DFT results

[hybrid DFT (HSE06)] Ti3HfCN3 (Pm-3m), neutral nitrogen self-interstitial, 32-atom supercell, referenced to the pure elements (remark: doubtful: it includes the strain energy of another functional's geometry): energy of formation = 2.94 eV
[DFT (PBEsol)] Mg3ZrIr4 intermetallic (P4/mmm), neutral zirconium-on-magnesium antisite defect (site 1 of 3), 32-atom supercell, referenced to the pure elements: energy of formation = -1.93 eV
[DFT (r2SCAN)] Ba2Pt3PdZn4 (P-4m2), neutral Zn-on-Pt antisite (4-fold site), 30-atom cell, from the pure elements: energy of formation = 1.37 eV
[hybrid DFT (HSE06)] In3Al3P4Sb2 (P1), neutral antimony self-interstitial, 48-atom supercell, referenced to the pure elements (remark: doubtful: it includes the strain energy of another functional's geometry): energy of formation = 2.88 eV
[hybrid DFT (HSE06)] calcium nickel antimonide (CaNi4Sb2) (P4_2/mnm), neutral nickel vacancy, 28-atom supercell, referenced to the pure elements (remark: doubtful: it includes the strain energy of another functional's geometry): energy of formation = 0.85 eV
[DFT (r2SCAN)] Sr2MnSi2O7 (P-421m), neutral O vacancy (site 1 of 3), 48-atom cell, from the pure elements: energy of formation = 5.72 eV
[DFT (r2SCAN)] strontium nickel platinum oxide (Sr3NiPtO6) (R-3c), neutral platinum self-interstitial, 44-atom supercell, referenced to the pure elements: energy of formation = 3.41 eV
[r2SCAN+rVV10] tin silicide (Sn3Si13) (Cm), neutral tin vacancy (site 1 of 3), Si-rich environment, 32 atoms per supercell (remark: doubtful: it includes the strain energy of another functional's geometry): energy of formation = 3.11 eV